* asymmetric 43.1° grain boundary (3 -15 5)/(13 -9 3) (Σ37) in bcc Mo: r2SCAN meta-GGA radius of the largest interstitial hole, to the nearest nucleus 2.27 Å
* orthorhombic NiSi (nickel monosilicide) (#62), unsupported 3.06-nm-thick nanosheet with (001) faces, made, 44 atomic layers, Si termination top and bottom, bulk-truncated d_12(Si–Ni) = 0.59 Å: RPBE on rescaled r²SCAN geometries (remark: not checked against measurements) excess energy over the bulk crystal (0 K) 0.083 eV/atom, excess energy per nominal surface area (0 K) 1.67 J/m²
* dissociative ionization of gas-phase SeOF₃ by electron impact to give SeOF₂⁺ + F + 2e⁻: r²SCAN-D4//ωB97X-D3(BJ) (remark: not checked against measurements) thermochemical threshold energy at 0 K 12.92 eV
* gas-phase dissociative electron attachment e⁻ + SnHEt3 → SnHEt2⁻ + C2H5: ωB97M-V//ωB97X-D3(BJ) (remark: not checked against measurements) thermochemical threshold energy at 0 K 1.09 eV
* free pair of neutral sulfur and tin atoms, spin treatment: unrestricted, state: lowest found: scalar-relativistic r²SCAN expectation value of S² (1.2 Å apart) 0.00, expectation value of S² (1.3 Å apart) 0.00, expectation value of S² (1.4 Å apart) 0.00, expectation value of S² (1.5 Å apart) 0.00, expectation value of S² (1.6 Å apart) 0.00, expectation value of S² (1.8 Å apart) 0.00
* a-Si₃N₄ with 4.3 NH₂/nm² and 4.3 NH/nm², (cyclopentadienyl)tris(dimethylamido)hafnium adsorbed on a full inhibitor layer of benzotriazole (bound by benzotriazole + NH2* → C6H4N3* + NH3; 3.4 per nm²), supercell area of 1.16 nm²: transition-state theory on r²SCAN+rVV10 (remark: not checked against measurements; one patch of a glass that a learned potential made; the slab has a lower form; with estimated vibrations) Arrhenius activation energy of molecular desorption (250 °C) 0.63 eV, log10 of the prefactor of molecular desorption in s⁻¹ (250 °C) 19.1, log10 of the rate constant of molecular desorption in s⁻¹ (150 °C) 11.5, log10 of the rate constant of molecular desorption in s⁻¹ (250 °C) 13.0
* clean Ru(0001), reaction HCOOH → CHO2* + H* (by C-H scission), supercell area of 1.01 nm²: optB88-vdW//r²SCAN+rVV10 (remark: r2SCAN+rVV10 missed its lab check on barriers; a lower path may exist; the saddle may be that of another motion) activation barrier (from the adsorbed state) 0.38 eV, transition-state energy (relative to the separated reactants) -0.46 eV
* gas-phase dissociative electron attachment e⁻ + Co(allyl)(CO) → Co(allyl)⁻ + CO: r²SCAN-D4//ωB97X-D3(BJ) (remark: not checked against measurements; a ground state's spin is unsure) thermochemical threshold energy at 0 K 1.55 eV
* dissociative ionization of gaseous As(SH) to As + SH⁺ + 2 e⁻ by electron impact: PBE0-D3(BJ)//ωB97X-D3(BJ) (remark: not checked against measurements) thermochemical threshold energy at 0 K 12.94 eV
* diffusion of the Si vacancy along the Σ5 (210)[001] symmetric tilt grain boundary in fluorite NiSi2: r2SCAN meta-GGA (remark: not checked against measurements) migration barrier (along [001]) 0.92 eV, migration barrier (along [1-20]) 0.92 eV, migration barrier in the easiest direction minus the bulk's -0.46 eV, migration barrier in the easiest direction minus the bulk's, plus the segregation energy -0.43 eV
* elementary step Si₃H₈* → SiH₃SiH₂* + SiH₃* over the Si termination of CoSi₂(111) covered by an additional 16.1 Si atoms per nm², A = 1.12 nm²: RPBE//rev-vdW-DF2 reverse activation barrier from the separately adsorbed products 2.20 eV, energy of the transition state relative to the gas-phase reactant 1.43 eV, energy of the transition state less that on the clean surface, both relative to the gas 0.18 eV
* Si-terminated Mo₃Si(110) with one Mo atom 4.1 Å below the surface replaced by Zn: RPBE on rescaled rev-vdW-DF2 geometries (remark: the same calculation in rev-vdW-DF2 missed its lab check on pure metals) substitution energy (Zn taken from solid Zn, Mo returned to solid Mo) 1.67 eV
* H interstitial at the interface of coherently strained Si₀.₇₅Ge₀.₂₅ on Si(001), 8.3 Å from interface 1 inside Si₀.₇₅Ge₀.₂₅, charge-dependent bonding: 2 Si at +1, 1 Si at -1: HSE06 hybrid DFT (remark: one site in one model; a metastable level; this method missed its lab check) vertical level above valence band of Si0.75Ge0.25 (charge +1 to 0) 0.75 eV, relaxation energy after the vertical transition (charge +1 to 0) 0.05 eV, vertical level above valence band of Si0.75Ge0.25 (charge 0 to +1) 0.66 eV, relaxation energy after the vertical transition (charge 0 to +1) 0.05 eV, mass-weighted displacement ΔQ between the charge states (+1/0) 0.9 amu^½ Å
* the gas-phase reaction [ZnCl(SH)]2 → 2 ZnCl(SH): a collision-limit estimate on PBE0-D3(BJ) (remark: not checked against measurements) log10 of an upper bound on the high-pressure rate constant in s⁻¹ (200 °C) 7.2, log10 of an upper bound on the high-pressure rate constant in s⁻¹ (300 °C) 9.1, log10 of an upper bound on the high-pressure rate constant in s⁻¹ (400 °C) 10.5
* Si(100)-(2×1), with one F on each dimer atom, C atom (in C5H13AlO; bonded to H, O and 2 C) of reacted AlMe2(OiPr) (turned into C5H13AlFO (with F from the slab, on Si)), coverage 0.85 per nm²: HSE06 ΔSCF on r²SCAN+rVV10 geometries (remark: not checked against measurements; other products may be lower; less sure, as electrons probably drifted into a level that the hole pulls down) core-level C 1s binding-energy shift (relative to C bonded to H, O and 2 C in gaseous AlMe2(OiPr)) 1.02 eV
* a-InGaZnO₄ cooled at a rate of 270 × 10¹² K/s, O atom (bonded to 1 In and 2 Ga; 2.93 Å from the defect) at an O vacancy holding one H (charge -1; as H on metal; the missing O was bonded to 2 In and 1 Ga; nearest metals Ga at 1.6 Å, In at 2.1 Å, In at 2.7 Å, Ga at 3.5 Å and Ga at 3.6 Å): r2SCAN meta-GGA (remark: such values missed their lab check; a learned potential made the glass; it may ionize in a larger cell; metals trap two of the electrons, and in HSE06 such forms are almost never as stable as charge +1) quadrupole coupling C_Q of ¹⁷O 5.96 MHz, field-gradient asymmetry η 0.59
* rock salt Al0.75Sc0.25N with Gd on 4.17% of the cation sites, stress-free, one quasi-random Al34Sc12Gd2N48 cell: r²SCAN+rVV10 mean Bader charge of Al 2.52 e, mean Bader charge of Sc 1.89 e, mean Bader charge of Gd 1.87 e, mean Bader charge of N -2.34 e
* In-Zn-O in the amorphous phase (In:Zn at. ratio 1:1), O atom (bonded to 1 In and 2 Zn; 3.56 Å from the defect) at interstitial H (charge -1; as a hydroxyl; nearest metals Zn at 2.4 Å, Zn at 2.4 Å, Zn at 2.5 Å, In at 2.7 Å and In at 3.0 Å): r2SCAN meta-GGA (remark: not checked against measurements; a learned potential made the glass; it may ionize in a larger cell; metals trap two of the electrons, and in HSE06 such forms are almost never as stable as charge +1; without the cell's charged background, about 0.2 eV higher per unit of positive charge; with the core hole its sign may differ) initial-state O 1s binding-energy shift (relative to its element's mean in the defect-free film) -0.48 eV, initial-state O 1s binding-energy shift (relative to the same atom without the defect) -0.33 eV
* am-SiO₂ with a surface concentration of 4.1 Si-CH₃ moieties per nm², C atom (in a molecule with no bond to the surface; bonded to 3 H and N; one of 6 alike) of intact adsorbed HfCp(NMe2)3, at a coverage of 0.69/nm²: r²SCAN ΔSCF on r²SCAN+rVV10 geometries (remark: its lab check passed, but had no case like this; one small patch, and a learned potential made the glass) core-level C 1s binding energy (from the vacuum level of the adsorbate-free surface, calibrated to one measured line) 289.89 eV
* TiCp(OMe)3 adsorbed on bare Cu(111), adsorbed without dissociation, 1.14/nm²: rev-vdW-DF2 (remark: the same calculation in r2SCAN+rVV10 missed its lab check) adsorption energy (negative if bound) -0.86 eV
* monoclinic hafnium oxide, Mg_Hf-Hᵢ, charge -1, C1 symmetry, local vibrational mode: the highest of 3, mainly a stretch of O-H: PBEsol at r²SCAN's lattice (remark: rough, as the stretch pulls hard on its neighbours) harmonic wavenumber 2779 cm-1
* bare β-Ga2O3(010), reaction Ga* + TiF4(g) → [1 Ti in Ga's place, with 1 F adsorbed]* + GaF3(g) at a top Ga atom (originally bonded to 3 O), 1.37 nm² cell: HSE06-D3(BJ)//r²SCAN+rVV10 (remark: not checked against measurements; the surface is metastable, as it has a lower form) reaction energy of the conversion -0.07 eV
* wurtzite GaN with Ca on 16.7% of the cation sites and Hf on 16.7% of the cation sites, stress-free, one quasi-random Ga32Ca8Hf8N48 cell, lowest unconstrained path found for polarization reversal in 48 formula units: r²SCAN+rVV10 volume per cation site (at the transition state) 26.32 Å³, c/a ratio (at the transition state) 1.627, calculated band gap (at the transition state) 1.99 eV
* amorphous oxide with a metal composition of In:Ga:Zn = 4:2:3, O atom (bonded to 4 In; 2.74 Å from the defect) at an O vacancy holding one H (charge +1; as H on metal; the missing O was bonded to 3 In and 1 Zn; nearest metals In at 1.9 Å, Zn at 2.0 Å, In at 2.5 Å, In at 3.1 Å and Zn at 3.5 Å): LAK on r²SCAN geometries (remark: such values missed their lab check; a learned potential made the glass) quadrupole coupling C_Q of ¹⁷O -2.20 MHz
* orthorhombic Si₂ON₂ (disilicon dinitride oxide) (#36), H_N: r²SCAN with HSE06 band edges (remark: a further charge may be stable) highest stable charge 2 e, lowest stable charge -2 e
* electron-attachment-induced dissociation of gaseous ZrF₄(py) into ZrF₃(py) and a free F⁻ ion, py: pyridine: r²SCAN-D4//ωB97X-D3(BJ) (remark: not checked against measurements) thermochemical threshold energy at 0 K 3.06 eV
* dangling bond on a Si atom back-bonded to three Si, near the interface between SiO₂ and Si-strained Si₀.₇₅Ge₀.₂₅(001), 0.8 Å into the Si0.75Ge0.25 from interface 2, total charge 0, reaction: Si• + HF → Si-F + H: HSE06 hybrid DFT (remark: one path at one site in one model; the released atom ends up bonded, not free; not checked against measurements) forward barrier 1.09 eV
* gaseous ZrCl2(NMe2)2, name: dichlorobis(dimethylamido)zirconium: ωB97X-D3(BJ) zero-point energy 4.540 eV
* N_O in amorphous In-Ga-Zn-O (In:Ga:Zn = 1:1:4), O site originally coordinated by four Zn atoms at 1.94, 1.99, 2.01 and 2.02 Å: r2SCAN meta-GGA (remark: a learned potential made the glass; not checked against measurements, and a related check on crystals missed; the RPA puts such levels lower in energy; one site in one model; may include the glass's own relaxation; includes a lasting rearrangement of the glass; in a larger cell the conduction band may take its electrons) transition level below conduction band (+1/-1) 0.60 eV
* hydrogenated amorphous carbon (a-C:H) with 36% H (modelled as C96H54), one CO2 molecule, at one cell's bottleneck, centred 1.79 Å from the nearest atom of the undisturbed glass, closest contact O to H 1.90 Å: r²SCAN+rVV10 (remark: not checked against measurements; the glass is a bond-switching model; for the intact gas, which may also react with the glass) barrier to permeation (highest point of the easiest path through the glass, relative to the free gas) 1.10 eV, barrier to diffusion (highest point of the easiest path through the glass, relative to the lowest site) 1.62 eV, zero-point correction to the barrier to permeation 0.04 eV
* the gas-phase dissociation HfClBr2⁺ → HfClBr⁺ + Br: ωB97M-V//ωB97X-D3(BJ) (remark: not checked against measurements) dissociation energy at 0 K 4.22 eV
* vapor-phase conversion of AlF₃ and SiH₂Cl₂ into AlHF₂ and SiHCl₂F by exchange of ligands: ωB97M-V//ωB97X-D3(BJ) (remark: not checked against measurements) reaction enthalpy at 298 K 17.6 kJ/mol, Gibbs energy of reaction at 100 °C and 1 bar 13.3 kJ/mol, Gibbs energy of reaction at 200 °C and 1 bar 12.1 kJ/mol, Gibbs energy of reaction at 300 °C and 1 bar 10.8 kJ/mol, Gibbs energy of reaction at 400 °C and 1 bar 9.5 kJ/mol